Calculated properties

SiH₃F(ads) → SiH₃(ads) + F(ads) on Si-terminated PtSi(011) (axes b < a < c) by RPBE//rev-vdW-DF2 (remark: not checked against measurements) -> ΔE_rxn (species adsorbed separately) -1.37 eV
fluorinated silica glass (SiOF) at 7 at.% F (simulated as Si₃₆F₈O₆₈), reaction Si-F + HCl → Si-Cl + HF of one molecule with one Si-F bond, at one 1.57 Å bond picked as typical, with the attacked Si bonded to 1 F and 3 O, and the leaving F to 1 Si by PBE0-D3(BJ) on r²SCAN+rVV10 geometries (remark: the same calculation in r2SCAN+rVV10 missed its lab check on reaction energies; the glass is a bond-switching model) -> net reaction energy (zero at infinitely separated molecule and glass, byproduct evolved as free gas, exothermic negative) 0.54 eV
amorphous SiO₂ with 4.1 OH/nm², reaction O-H* + Hf(NMe2)4 → O-Hf(NMe2)3* + HNMe2 (Hf(NMe2)4 = tetrakis(dimethylamido)hafnium) at a full inhibitor layer of butanoic acid (bound by nPrCOOH + OH* → C4H7O2* + H2O; 3.4 per nm²), less one molecule per cell,, 1.45 nm² cell by ωB97M-V//r²SCAN+rVV10 (remark: not checked against measurements; one patch of a glass that a learned potential made; the slab has a lower form) -> reaction energy from the separated reactants to the adsorbed products -3.07 eV, energy of the separated products relative to the separated reactants -1.98 eV
loss of one F atom from adsorbed AlClF to the Al/Ir-terminated IrAl(110) surface, leaving AlCl* and F* by RPBE//rev-vdW-DF2 (remark: this method puts whole depositions too far uphill) -> ΔE_rxn (species adsorbed separately) 0.71 eV
N(CH₃)₂ detachment on Al/Ni-terminated NiAl(110) (Al(N(CH₃)₂)(acac) → Al(acac) + N(CH₃)₂, all species adsorbed), acac: acetylacetonate by rev-vdW-DF2 (remark: this method puts whole depositions too far uphill) -> ΔE_rxn (species adsorbed separately) 1.02 eV
Cl loss from MoO₂Cl₂* to give MoO₂Cl* and Cl* on the Si-terminated (101̄1) facet of hexagonal-phase MoSi₂ by optB88-vdW//rev-vdW-DF2 (remark: this method puts whole depositions too far uphill) -> ΔE_rxn (species adsorbed separately) -0.52 eV
elementary step CH₃CCHCCH₃* → CH₃CCHCCH₂* + H* on the Al-terminated (001) surface of θ-phase CuAl₂ at a preadsorbed O coverage of 10.9 nm⁻², 1.46 nm² cell by rev-vdW-DF2 (remark: not checked against measurements; the surface itself rearranges; the layer rearranges into a higher form than its reference, and a lower one may exist; the layer has a lower arrangement that the search missed; may include a further rebuilding of the surface) -> ΔE_rxn (species adsorbed separately) -0.70 eV
CH₃C(CH₃)O* → CH₃C(CH₂)O* + H* on Ru(0001) by RPBE//rev-vdW-DF2 (remark: not checked against measurements) -> ΔE_rxn (species adsorbed separately) -0.49 eV
H/Si(100)-(2×1) at one H per dimer atom, reaction Si-H* + Si3H8 → Si-SiH3* + SiH3(SiH3), 1.18 nm² cell by HSE06-D3(BJ)//r²SCAN+rVV10 (remark: not checked against measurements) -> reaction energy from the separated reactants to the adsorbed products -0.62 eV, energy of the separated products relative to the separated reactants -0.32 eV, gaseous product desorption energy 0.30 eV
the reaction CH3CHCHC* → CH3CCHC* + H* on Co/Si-terminated CoSi(100) by r²SCAN+rVV10//rev-vdW-DF2 (remark: not checked against measurements; the slab's lower magnetic state isn't used) -> ΔE_rxn (species adsorbed separately) 0.16 eV
amorphous Hf2Si2O5N2, reaction Hf-N + HF → Hf-F + H-N of one molecule with one Hf-N bond, mean over 3 typical bonds by PBE0-D3(BJ) on r²SCAN+rVV10 geometries (remark: the same calculation in r2SCAN+rVV10 missed its lab check on reaction energies; a learned potential made the glass; the search is unsure in glasses with a metal; many such bonds gave no path; at some sites the attacked bond doesn't fully break) -> ΔE_rxn (vs. free molecule + empty glass, negative = favourable) -0.53 eV
elementary step Mo(NH)Cl₃* + H* → Mo(NH)Cl₂* + HCl* on β-Mo₂N(001) with mixed Mo/N termination by RPBE//rev-vdW-DF2 (remark: this method puts whole depositions too far uphill; the program warned about an electronic state) -> ΔE_rxn (species adsorbed separately) 1.99 eV
amorphous InGaZnO4 with 6.9 OH per nm², reaction [C4H9S]* + Ru(tmm)(CO)3 → [C4H9S]Ru(tmm)(CO)2* + CO (Ru(tmm)(CO)3 = tricarbonyl(trimethylenemethane)ruthenium) at a full inhibitor layer of butanethiol (bound by BuSH + OH* → C4H9S* + H2O; 5.2 per nm²), less one molecule per cell,, 1.16 nm² cell by HSE06-D3(BJ)//r²SCAN+rVV10 (remark: not checked against measurements; one patch of a glass that a learned potential made; the slab has a lower form) -> reaction energy from the separated reactants to the adsorbed products 1.50 eV
amorphous HfO2 with 6.7 OH per nm², reaction MoO2Cl2 → MoO2Cl* + Cl* at a full inhibitor layer of butanethiol (bound by BuSH + OH* → C4H9S* + H2O; 3.3 per nm²), 1.19 nm² cell by rev-vdW-DF2//r²SCAN+rVV10 (remark: not checked against measurements; one patch of a glass that a learned potential made) -> reaction energy from the separated reactants to the adsorbed products -0.49 eV
β-Si₃N₄(0001) with 6.0 Si-H/nm² and 6.0 NH/nm², reaction Si-H* + HfCl4 → Si-Cl* + HfHCl3, 1.50 nm² cell by optB88-vdW//r²SCAN+rVV10 (remark: not checked against measurements) -> reaction energy from the separated reactants to the adsorbed products 0.30 eV, energy of the separated products relative to the separated reactants 1.03 eV, gaseous product desorption energy 0.73 eV
acac_ad + H₂O_ad → Hacac_ad + OH_ad on the (111) surface of Rh, Hacac: acetylacetone (enol), acac: acetylacetonate by RPBE//rev-vdW-DF2 (remark: not checked against measurements) -> ΔE_rxn (species adsorbed separately) 0.30 eV
otherwise adsorbate-free Si(001)-(2×1) capped by one monolayer of Ge, reaction AsHC(CH3)3* → AsH* + H* + CH2C(CH3)2(g) (β-hydride elimination; the group's β H atom goes to a surface Ge atom that is three or more bonds from its site) at the two atoms of one dimer (Ge-AsHC(CH3)3 and Ge-H), 2.36 nm² cell by r²SCAN+rVV10 (remark: not checked against measurements) -> ΔE_rxn (separated products) 0.91 eV
Al(C₂H₅)F₂* -> Al(C₂H₅)F* + F* on γ-TiAl(110) with Al termination by r²SCAN+rVV10//rev-vdW-DF2 (remark: this method puts whole depositions too far uphill; the slab's lower magnetic state isn't used) -> ΔE_rxn (species adsorbed separately) 0.49 eV
otherwise H-covered Ge(110), reaction SiH2Cl* + H* → SiH2* + HCl(g) (elimination from an adsorbed fragment; the group's Cl leaves with the other site's H) at two bonded surface atoms (Ge-SiH2Cl and Ge-H), 1.36 nm² cell by rev-vdW-DF2//r²SCAN+rVV10 (remark: not checked against measurements; other bonds change too) -> ΔE_rxn (separated products) 1.97 eV, surface reaction energy excluding product desorption 1.71 eV, ΔE_des of the gaseous product 0.25 eV
clean (0001) surface of the α polymorph of Al₂O₃, reaction HfCl3* → HfCl2* + Cl* (further dissociation; following HfCl4 → HfCl3* + Cl*; the grafted Hf is bonded to three O of the surface), 1.37 nm² cell by HSE06-D3(BJ)//r²SCAN+rVV10 (remark: not checked against measurements; the initial surface has a lower form) -> ΔE_rxn 1.21 eV, ΔE to the best-site product found -0.42 eV
the reaction Sc(CH3C(O)CHC(CH2)O)* → Sc* + CH3C(O)CHC(CH2)O* on Al/Sc-terminated Al3Sc(111) by optB88-vdW//rev-vdW-DF2 (remark: this method puts whole depositions too far uphill) -> ΔE_rxn (species adsorbed separately) 1.28 eV
amorphous TiO2 with 4.1 OH per nm², reaction O-H* + Ru(EtCp)(NC4H4) → O-Ru(EtCp)* + pyrrole (Ru(EtCp)(NC4H4) = (ethylcyclopentadienyl)(pyrrolyl)ruthenium), 1.46 nm² cell by r²SCAN+rVV10 (remark: not checked against measurements; one patch of a glass that a learned potential made) -> reaction energy from the separated reactants to the adsorbed products -1.44 eV, energy of the separated products relative to the separated reactants -0.42 eV, energy of the separated products relative to the separated reactants, with surface annealing -0.59 eV, gaseous product desorption energy 1.02 eV
H atom transfer from adsorbed SiH₂N(CH₃)₂ to the Si-terminated NbSi₂(101̄2) surface, leaving SiHN(CH₃)₂* by rev-vdW-DF2 (remark: not checked against measurements) -> ΔE_rxn (species adsorbed separately) -0.19 eV
bare molybdenum(110), reaction MeSH → SMe* + H* (by S-H scission; MeSH = methanethiol), 1.12 nm² cell by r²SCAN+rVV10 (remark: not checked against measurements) -> reaction energy from the separated reactants to the adsorbed products -3.50 eV